formula & symmetry & system & functional & remark & result \\
\hline
diamond cubic Si & Fd-3m & N on Si's site next to interstitial O, in its lowest form at each charge & DD-r2SCAN & - & lowest principal value of the elastic dipole (positive if it expands the crystal) (charge 0) -15.0 eV; middle principal value of the elastic dipole (positive if it expands the crystal) (charge 0) -5.2 eV; highest principal value of the elastic dipole (positive if it expands the crystal) (charge 0) 7.1 eV \\
4H-SiC & P63mc & Cu on Si's site, in its lowest form at each charge & HSE06 hybrid DFT & not checked against measurements & lowest principal value of the elastic dipole (positive if it expands the crystal) (charge -2, Fermi level at the valence band top) 0.1 eV; middle principal value of the elastic dipole (positive if it expands the crystal) (charge -2, Fermi level at the valence band top) 6.3 eV; highest principal value of the elastic dipole (positive if it expands the crystal) (charge -2, Fermi level at the valence band top) 14.6 eV \\
InGaZnO4 & P2/m & N on O's site next to interstitial F, with its cations ordered, in its lowest form at each charge & HSE06 hybrid DFT & the pair may not be bound; the supercell may bias an open shell's anisotropy; not checked against measurements & lowest principal value of the elastic dipole (positive if it expands the crystal) (charge -1, Fermi level at the valence band top) 5.7 eV; middle principal value of the elastic dipole (positive if it expands the crystal) (charge -1, Fermi level at the valence band top) 10.9 eV; highest principal value of the elastic dipole (positive if it expands the crystal) (charge -1, Fermi level at the valence band top) 15.3 eV \\
alpha-cobalt & - & vacancy & GGA-PBEsol & the same calculation in RPBE missed its lab check & lowest principal value of the elastic dipole (positive if it expands the crystal) -5.1 eV; middle principal value of the elastic dipole (positive if it expands the crystal) -5.1 eV; highest principal value of the elastic dipole (positive if it expands the crystal) -4.3 eV \\
HfO2 & Pca21 & interstitial Ru, in the lowest form on its migration path & GGA-PBEsol & a rival form or path lies close; not checked against measurements & lowest principal value of the elastic dipole (positive if it expands the crystal) (charge +2, Fermi level at the valence band top) 19.0 eV; middle principal value of the elastic dipole (positive if it expands the crystal) (charge +2, Fermi level at the valence band top) 22.3 eV; highest principal value of the elastic dipole (positive if it expands the crystal) (charge +2, Fermi level at the valence band top) 36.6 eV \\
wurtzite gallium nitride & - & N monovacancy next to substitutional Li on the Ga site, lowest-energy configuration for each charge state & r2SCAN meta-GGA & not checked against measurements & lowest principal value of the elastic dipole (positive if it expands the crystal) (charge +1, Fermi level at the valence band top) 7.3 eV; middle principal value of the elastic dipole (positive if it expands the crystal) (charge +1, Fermi level at the valence band top) 10.7 eV; highest principal value of the elastic dipole (positive if it expands the crystal) (charge +1, Fermi level at the valence band top) 12.1 eV \\
cubic scandium oxide & - & Sc monovacancy next to an O monovacancy, lowest-energy configuration for each charge state & r2SCAN meta-GGA & the supercell may bias an open shell's anisotropy; not checked against measurements & lowest principal value of the elastic dipole (positive if it expands the crystal) (charge -2, Fermi level at the valence band top) 4.5 eV; middle principal value of the elastic dipole (positive if it expands the crystal) (charge -2, Fermi level at the valence band top) 6.3 eV; highest principal value of the elastic dipole (positive if it expands the crystal) (charge -2, Fermi level at the valence band top) 11.1 eV \\
zincblende boron nitride & - & N monovacancy, lowest-energy configuration for each charge state & HSE06 hybrid DFT & not checked against measurements & lowest principal value of the elastic dipole (positive if it expands the crystal) (charge -1, Fermi level at the valence band top) -13.7 eV; middle principal value of the elastic dipole (positive if it expands the crystal) (charge -1, Fermi level at the valence band top) -13.7 eV; highest principal value of the elastic dipole (positive if it expands the crystal) (charge -1, Fermi level at the valence band top) 18.9 eV \\
wurtzite aluminum nitride & - & substitutional Y on the Al site, lowest-energy configuration for each charge state & DD-r2SCAN & not checked against measurements & lowest principal value of the elastic dipole (positive if it expands the crystal) (charge 0) 13.9 eV; middle principal value of the elastic dipole (positive if it expands the crystal) (charge 0) 19.4 eV; highest principal value of the elastic dipole (positive if it expands the crystal) (charge 0) 19.4 eV \\
B20 cobalt monosilicide & - & substitutional Cd on the Co site & GGA-PBEsol & not checked against measurements & lowest principal value of the elastic dipole (positive if it expands the crystal) 15.9 eV; middle principal value of the elastic dipole (positive if it expands the crystal) 15.9 eV; highest principal value of the elastic dipole (positive if it expands the crystal) 20.7 eV \\
hexagonal lanthanum oxide & P$\bar{3}$m1 & O monovacancy next to a La monovacancy, lowest-energy configuration for each charge state & HSE06 hybrid DFT & not checked against measurements & lowest principal value of the elastic dipole (positive if it expands the crystal) (charge -1, Fermi level at the valence band top) 6.4 eV; middle principal value of the elastic dipole (positive if it expands the crystal) (charge -1, Fermi level at the valence band top) 6.8 eV; highest principal value of the elastic dipole (positive if it expands the crystal) (charge -1, Fermi level at the valence band top) 8.3 eV \\
rutile germanium dioxide & - & substitutional F on the O site next to substitutional As on the Ge site, lowest-energy configuration for each charge state & r2SCAN meta-GGA & the pair may not be bound; not checked against measurements & lowest principal value of the elastic dipole (positive if it expands the crystal) (charge +2, Fermi level at the valence band top) 1.2 eV; middle principal value of the elastic dipole (positive if it expands the crystal) (charge +2, Fermi level at the valence band top) 1.4 eV; highest principal value of the elastic dipole (positive if it expands the crystal) (charge +2, Fermi level at the valence band top) 8.2 eV \\
β-Si3N4 & P63/m & interstitial O next to interstitial O, in its lowest form at each charge & r2SCAN meta-GGA & the supercell may bias an open shell's anisotropy; not checked against measurements & lowest principal value of the elastic dipole (positive if it expands the crystal) (charge -1, Fermi level at the valence band top) 7.5 eV; middle principal value of the elastic dipole (positive if it expands the crystal) (charge -1, Fermi level at the valence band top) 19.0 eV; highest principal value of the elastic dipole (positive if it expands the crystal) (charge -1, Fermi level at the valence band top) 30.0 eV \\
MnP-type NiSi & Pnma & Ru on Ni's site & GGA-PBEsol & not checked against measurements & lowest principal value of the elastic dipole (positive if it expands the crystal) 3.5 eV; middle principal value of the elastic dipole (positive if it expands the crystal) 5.1 eV; highest principal value of the elastic dipole (positive if it expands the crystal) 7.6 eV \\
monoclinic gallium oxide & - & substitutional Cu on the Ga site, lowest-energy configuration for each charge state & HSE06 hybrid DFT & the supercell may bias an open shell's anisotropy; not checked against measurements & lowest principal value of the elastic dipole (positive if it expands the crystal) (charge +1, Fermi level at the valence band top) -2.9 eV; middle principal value of the elastic dipole (positive if it expands the crystal) (charge +1, Fermi level at the valence band top) 1.7 eV; highest principal value of the elastic dipole (positive if it expands the crystal) (charge +1, Fermi level at the valence band top) 3.0 eV \\
alpha-Al2O3 & R-3c & Ge on Al's site next to a vacancy of O, in its lowest form at each charge & HSE06 hybrid DFT & the supercell may bias an open shell's anisotropy; not checked against measurements & lowest principal value of the elastic dipole (positive if it expands the crystal) (charge 0) 6.2 eV; middle principal value of the elastic dipole (positive if it expands the crystal) (charge 0) 8.4 eV; highest principal value of the elastic dipole (positive if it expands the crystal) (charge 0) 11.3 eV \\
bixbyite indium oxide & - & substitutional Cd on the In site, lowest-energy configuration for each charge state & r2SCAN meta-GGA & the supercell may bias an open shell's anisotropy; not checked against measurements & lowest principal value of the elastic dipole (positive if it expands the crystal) (charge 0) 1.6 eV; middle principal value of the elastic dipole (positive if it expands the crystal) (charge 0) 2.9 eV; highest principal value of the elastic dipole (positive if it expands the crystal) (charge 0) 3.6 eV \\
monoclinic ZrO2 & P21/c & Au on Zr's site, in its lowest form at each charge & HSE06 hybrid DFT & the supercell may bias an open shell's anisotropy; not checked against measurements & lowest principal value of the elastic dipole (positive if it expands the crystal) (charge +2, Fermi level at the valence band top) -7.6 eV; middle principal value of the elastic dipole (positive if it expands the crystal) (charge +2, Fermi level at the valence band top) 4.1 eV; highest principal value of the elastic dipole (positive if it expands the crystal) (charge +2, Fermi level at the valence band top) 8.2 eV \\
C & Fd-3m & interstitial Sb, in the lowest form on its migration path & r2SCAN meta-GGA & a rival form or path lies close; this method missed its lab check & lowest principal value of the elastic dipole (positive if it expands the crystal) (charge 0) 62.4 eV; middle principal value of the elastic dipole (positive if it expands the crystal) (charge 0) 66.1 eV; highest principal value of the elastic dipole (positive if it expands the crystal) (charge 0) 114.3 eV \\
zincblende gallium arsenide & F$\bar{4}$3m & interstitial Ti, in the lowest-energy configuration along its migration path & HSE06 hybrid DFT & the same calculation in r2SCAN missed its lab check & lowest principal value of the elastic dipole (positive if it expands the crystal) (charge +2, Fermi level at the valence band top) 6.9 eV; middle principal value of the elastic dipole (positive if it expands the crystal) (charge +2, Fermi level at the valence band top) 6.9 eV; highest principal value of the elastic dipole (positive if it expands the crystal) (charge +2, Fermi level at the valence band top) 7.8 eV \\
wurtzite BeO & P63mc & vacancy of Be next to interstitial H, in its lowest form at each charge & DD-r2SCAN & not checked against measurements & lowest principal value of the elastic dipole (positive if it expands the crystal) (charge +1, Fermi level at the valence band top) 2.1 eV; middle principal value of the elastic dipole (positive if it expands the crystal) (charge +1, Fermi level at the valence band top) 3.9 eV; highest principal value of the elastic dipole (positive if it expands the crystal) (charge +1, Fermi level at the valence band top) 10.6 eV \\
anatase TiO2 & I41/amd & Cu on Ti's site, in its lowest form at each charge & r2SCAN meta-GGA & the supercell may bias an open shell's anisotropy; not checked against measurements & lowest principal value of the elastic dipole (positive if it expands the crystal) (charge -2, Fermi level at the valence band top) 1.2 eV; middle principal value of the elastic dipole (positive if it expands the crystal) (charge -2, Fermi level at the valence band top) 4.8 eV; highest principal value of the elastic dipole (positive if it expands the crystal) (charge -2, Fermi level at the valence band top) 5.4 eV \\
α-quartz SiO2 & P3221 & interstitial Pt, in the lowest form on its migration path & GGA-PBEsol & a rival form or path lies close; not checked against measurements & lowest principal value of the elastic dipole (positive if it expands the crystal) (charge 0) 0.8 eV; middle principal value of the elastic dipole (positive if it expands the crystal) (charge 0) 1.9 eV; highest principal value of the elastic dipole (positive if it expands the crystal) (charge 0) 9.8 eV \\
ordered Hf$_{0.5}$Zr$_{0.5}$O$_2$ & Pc & substitutional Au on the Hf site, alloy with ordered site occupancies, energetically preferred defect structure taken separately for each charge & DD-r2SCAN & the supercell may bias an open shell's anisotropy; not checked against measurements & lowest principal value of the elastic dipole (positive if it expands the crystal) (charge 0) -5.6 eV; middle principal value of the elastic dipole (positive if it expands the crystal) (charge 0) 2.8 eV; highest principal value of the elastic dipole (positive if it expands the crystal) (charge 0) 7.3 eV \\
magnesium oxide (MgO) & Fm$\bar{3}$m & O monovacancy next to a Mg monovacancy, lowest-energy configuration for each charge state & DD-r2SCAN & not checked against measurements & lowest principal value of the elastic dipole (positive if it expands the crystal) (charge -2, Fermi level at the valence band top) 5.9 eV; middle principal value of the elastic dipole (positive if it expands the crystal) (charge -2, Fermi level at the valence band top) 7.5 eV; highest principal value of the elastic dipole (positive if it expands the crystal) (charge -2, Fermi level at the valence band top) 7.5 eV \\
C-type yttrium oxide & - & Y monovacancy next to substitutional F on the O site, lowest-energy configuration for each charge state & DD-r2SCAN & not checked against measurements & lowest principal value of the elastic dipole (positive if it expands the crystal) (charge -2, Fermi level at the valence band top) 5.6 eV; middle principal value of the elastic dipole (positive if it expands the crystal) (charge -2, Fermi level at the valence band top) 7.8 eV; highest principal value of the elastic dipole (positive if it expands the crystal) (charge -2, Fermi level at the valence band top) 17.3 eV \\
fluorite-type cobalt disilicide & - & Co monovacancy next to substitutional Ag on the Co site, in the lowest-energy configuration along its migration path & GGA-PBEsol & not checked against measurements & lowest principal value of the elastic dipole (positive if it expands the crystal) 5.3 eV; middle principal value of the elastic dipole (positive if it expands the crystal) 8.4 eV; highest principal value of the elastic dipole (positive if it expands the crystal) 9.0 eV \\
theta-copper dialuminide & I4/mcm & substitutional Sc on the Al site & GGA-PBEsol & not checked against measurements & lowest principal value of the elastic dipole (positive if it expands the crystal) 0.1 eV; middle principal value of the elastic dipole (positive if it expands the crystal) 4.3 eV; highest principal value of the elastic dipole (positive if it expands the crystal) 6.7 eV \\
sinoite (disilicon dinitride oxide) & - & O-on-N antisite defect, lowest-energy configuration for each charge state & HSE06 hybrid DFT & not checked against measurements & lowest principal value of the elastic dipole (positive if it expands the crystal) (charge +1, Fermi level at the valence band top) -6.6 eV; middle principal value of the elastic dipole (positive if it expands the crystal) (charge +1, Fermi level at the valence band top) -4.7 eV; highest principal value of the elastic dipole (positive if it expands the crystal) (charge +1, Fermi level at the valence band top) -1.9 eV \\
α-MoSi2 & I4/mmm & Ta on Mo's site & r2SCAN meta-GGA & not checked against measurements & lowest principal value of the elastic dipole (positive if it expands the crystal) 2.6 eV; middle principal value of the elastic dipole (positive if it expands the crystal) 2.6 eV; highest principal value of the elastic dipole (positive if it expands the crystal) 7.5 eV \\
rhombohedral LaAlO3 & R-3c & vacancy of La, in its lowest form at each charge & r2SCAN meta-GGA & rough, as the host's stress is far from linear; not checked against measurements & lowest principal value of the elastic dipole (positive if it expands the crystal) (charge -3, Fermi level at the valence band top) -2.0 eV; middle principal value of the elastic dipole (positive if it expands the crystal) (charge -3, Fermi level at the valence band top) -2.0 eV; highest principal value of the elastic dipole (positive if it expands the crystal) (charge -3, Fermi level at the valence band top) 3.3 eV \\
zinc-blende SiGe & F-43m & interstitial N, an ordered alloy, in the lowest form on its migration path & GGA-PBEsol & not checked against measurements & lowest principal value of the elastic dipole (positive if it expands the crystal) (charge -1, Fermi level at the valence band top) -0.7 eV; middle principal value of the elastic dipole (positive if it expands the crystal) (charge -1, Fermi level at the valence band top) 1.7 eV; highest principal value of the elastic dipole (positive if it expands the crystal) (charge -1, Fermi level at the valence band top) 8.0 eV \\